Calculations on a freestanding (011)-oriented monoclinic HfO2 (P21/c) thin film with a thickness of 8 cation layers (adsorbate-free (1 × 2) surface unit cell) with one-shot HSE06 on r²SCAN+rVV10 orbitals and geometries (remark: this method missed its lab check; the k-mesh can miss a band edge) yield an ionisation potential from the bulk valence band maximum averaged over the two faces of 7.10 eV.

Calculations on a free-standing (100) slab of polar orthorhombic (Pca21) Hf0.5Zr0.5O2 with 4 cation layers (c as the polar axis, Hf layers alternating with Zr layers, each surface carrying 2 adsorbed H2O per 26 Å²) with HSE06 on r²SCAN+rVV10 geometries (remark: this method missed its lab check; sensitive to the arrangement of H; the k-mesh can miss a band edge) yield a depth of the bulk valence band maximum below the vacuum level of the positive polar face of 6.81 eV and an IP (bulk VBM, P⁻ surface) of 7.11 eV.

With r²SCAN+rVV10, we obtain for a free-standing (101) film of 8 cation layers cut from polar orthorhombic (Pca21) ZrO2 (polar axis c, at +1.5% biaxial strain, with 1 × (OH⁻ added on the positive face and H⁺ added on the negative face) per 38 Å² cell) (remark: the same calculation in HSE06 missed its lab check; sensitive to the arrangement of H; the k-mesh can miss a band edge) a depth of the bulk valence band maximum below the vacuum level of the positive polar face of 7.42 eV and an IP (bulk VBM, P⁻ surface) of 5.98 eV.

Calculations on a free-standing (01-12)-cut membrane of corundum-structured Al2O3 (R-3c) comprising 8 cationic layers (planes indexed using lattice constants 4.8, 4.8, 13.0 Å, after adsorption of 2 H2O on each face of the 24 Å² cell) with r²SCAN+rVV10 (remark: the same calculation in HSE06 missed its lab check; sensitive to the arrangement of H; the k-mesh can miss a band edge) yield an ionisation potential from the bulk valence band maximum averaged over the two faces of 6.78 eV.

With one-shot HSE06 on r²SCAN+rVV10 orbitals and geometries, we obtain for an isolated slab of 6 cation layers cleaved from bulk rutile TiO2 (P42/mnm) along the (100) plane (both faces substituted, each with 3 × (NH instead of O) per 54 Å², 2×2 cell) (remark: this method missed its lab check; sensitive to the arrangement of H; the k-mesh can miss a band edge) an ionisation energy I from bulk Ev at the face with higher E_vac of 6.92 eV and an ionisation energy I from bulk Ev at the face with lower E_vac of 6.89 eV.

With one-shot HSE06 on r²SCAN+rVV10 orbitals and geometries, we obtain for a free-standing (110) film of 4 cation layers cut from rutile (P42/mnm) SnO2 (at -2% biaxial strain, bare) (remark: not checked against measurements; the k-mesh can miss a band edge) an E_vac − E_VBM averaged over both surfaces of 8.91 eV.

With one-shot HSE06 on r²SCAN+rVV10 orbitals and geometries, we obtain for a freestanding (101)-oriented tetragonal HfO2 (P42/nmc) thin film with a thickness of 6 cation layers (indexed using lattice constants 3.6 × 3.6 × 5.2 Å, uncoated, 1 V_O and 2 Hf-site La per lateral cell of 45 Å², dopants confined to the outermost cation plane) (remark: not checked against measurements; the doped film is only metastable; the k-mesh can miss a band edge) an ionization potential (IP) at the face nearest the dopants of 7.39 eV, an IP (far surface) of 7.91 eV, an EA (surface nearest the dopants) of 1.62 eV, a χ (surface far from the dopants) of 2.14 eV and a calculated band-gap energy (counting any surface states) of 5.77 eV.